Computed values

At the Boltzmann equation in r2SCAN+rVV10 level, Mg3VS4 (I4/mmm) (temperature: 300) shows a mean width of the phonons, as a share of their frequency, at 300 K by the Boltzmann equation in r2SCAN of 1.00 % and a share of the lattice thermal conductivity that is tunnelling between modes at 300 K by the Boltzmann equation in r2SCAN of 2.00 %.